First-principles data

At the r2SCAN with semicore states level, a Zn atom (bonded to 4 O at 1.95 to 2.12 Å) in amorphous mixed oxide of indium, gallium and zinc in the atomic proportions 3:1:2 (defect-free, quenched sample 3) (remark: such values missed their lab check; a learned potential made the glass) shows a C_Q (e²qQ/h) of ⁶⁷Zn of 36.0 MHz.

At the HSE06+rVV10 on r2SCAN+rVV10 geometries level, a single Ru atom on free-standing graphene with a V_C monovacancy, 4% biaxial tensile strain (remark: the same calculation in r2SCAN+rVV10 missed its lab check) shows an E_b at the lowest-energy site, relative to the free atom (positive = bound) of 9.18 eV, a saddle-point energy for permeation relative to the free atom of -7.04 eV, a most favourable site energy, adatom on the perfect sheet taken as zero of -7.30 eV and a transition-state energy for passing through the sheet, relative to an adatom on the pristine sheet of -5.17 eV.

At the r2SCAN+rVV10 level, a shorted FeCAP made of (001)-oriented Pca21 ZrO2 and Ag(111) electrodes (8 cation planes thick, fcc Ag strained to fit the film, abrupt single-domain model, polarization counted from cubic fluorite) (remark: this method missed its lab check; the electrode is strained by up to 5.3%; includes any change in the interface's bonding) shows a Φ_n(P away from electrode) − Φ_n(P toward electrode) of 0.08 eV, a change in electron barrier height on polarisation reversal (away from the electrode minus towards it, rescaled to a thick film) of 0.08 eV and an eff. screening length of 0.007 Å.

According to HSE06-D3(BJ)//r2SCAN+rVV10 with a ωB97M-V cluster correction, the reaction Si2H5* + H* → SiH2* + SiH4(g) (elimination from an adsorbed fragment; the group's SiH3 leaves with the other site's H) at neighbouring atoms of two dimers in one row (Si-Si2H5 and Si-H) on otherwise H-passivated Si(001)-2×1 surface (2.36 nm² cell) (remark: not checked against measurements) has a reaction energy ΔE_r to the isolated products of 1.30 eV, a ΔE_rxn (adsorbed products, before desorption) of 0.99 eV and a product desorption energy of 0.31 eV.

At the PBE0-D3(BJ)//ωB97X-D3(BJ) level, gaseous PtF5 (name: platinum pentafluoride) (remark: not checked against measurements) shows an IE_v of 13.04 eV, an IP_ad of 12.89 eV, a vertical electron affinity (VEA) of 5.27 eV, an AEA of 5.53 eV and a vertical detachment energy of the anion of 5.84 eV.

According to HSE06, C_Al-Va_Al in corundum (Al2O3) (charge +2, spin 2, about C1 symmetry, nucleus: O with 4 Al at 1.87 to 2.00 Å, 4.9 Å from the atom with the most spin) (remark: the ground state is unsure) has an atomic p spin population ρ_p (PAW sphere) of 0.129 electrons.

According to PBE0-D3(BJ)/SMD//B3LYP-D4 with 12 explicit outer waters, the aqueous complexation reaction [AlF2(H2O)4]⁺ + F⁻ = [AlF3(H2O)3]⁰ + H2O (remark: the same calculation in ωB97M-V/SMD missed its lab check; the method's mean absolute error on like measurements is 2.2 log units) has a base-10 logarithm of the binding constant K at 25 °C of 3.9.

At the r2SCAN level, an H atom (neighbours Ga at 1.61 Å (which has 3 O), In at 1.96 Å (4 O); nearest O at 2.59 and 2.63 Å) at an O vacancy holding one H (charge 0; as H on metal; the missing O was bonded to 1 In and 2 Ga; nearest metals Ga at 1.6 Å, In at 2.1 Å, Ga at 2.4 Å, In at 3.5 Å and Zn at 3.5 Å) in low-density a-InGaZnO4 (ρ = 5.53 g/cm³) (remark: a learned potential made the glass; this form is never the stable one in HSE06) shows a s-orbital spin population in the atom's PAW sphere of 0.001 electrons.

According to r2SCAN+rVV10, Pca2₁ HfO2 with 3.12% Mg on cation sites, compensated by vacancies on 1.56% of O sites ((001) film at -1% biaxial strain, one quasi-random Hf31MgO63 cell, single domain, axis 1 the long one and 3 along the polarization as counted from fluorite) (remark: not checked against measurements) has a piezoelectric constant e33 of -0.95 C/m2, a piezoelectric constant e31 of -1.01 C/m2, a piezoelectric constant e32 of -1.37 C/m2, a piezoelectric constant e15 of -0.11 C/m2 and a piezoelectric constant e24 of 0.69 C/m2.

According to scalar-relativistic r2SCAN, an isolated neutral Mn–Y atom pair (lowest electronic state found) has an energy of the HOMO with the atoms 0.25 Å apart of -4.53 eV, an energy of the HOMO with the atoms 0.3 Å apart of -5.00 eV, an energy of the HOMO with the atoms 0.35 Å apart of -5.08 eV, an energy of the HOMO with the atoms 0.4 Å apart of -4.72 eV, an energy of the HOMO with the atoms 0.45 Å apart of -4.54 eV and an energy of the HOMO with the atoms 0.5 Å apart of -2.92 eV.

At the r2SCAN level, an O atom (bonded to 1 In and 3 Zn at 1.97 to 2.16 Å) in a-In-Zn-O (cation ratio In:Zn = 1:3) (defect-free, quenched sample 1) (remark: such values missed their lab check; a learned potential made the glass) shows a C_Q(¹⁷O) of 1.40 MHz and an EFG asymmetry parameter η of 0.78.

At the HSE06 on r2SCAN geometries level, an O atom (bonded to 3 In and 1 Zn; 3.81 Å from the defect) at an O vacancy (charge 0; the missing O was bonded to 3 In and 1 Ga; nearest metals Ga at 1.6 Å, In at 1.9 Å, In at 2.4 Å, In at 2.4 Å and Ga at 3.5 Å) in amorphous mixed oxide of indium, gallium and zinc in the atomic proportions 2:1:2 (remark: such values missed their lab check; a learned potential made the glass) shows a C_Q(¹⁷O) of -1.84 MHz.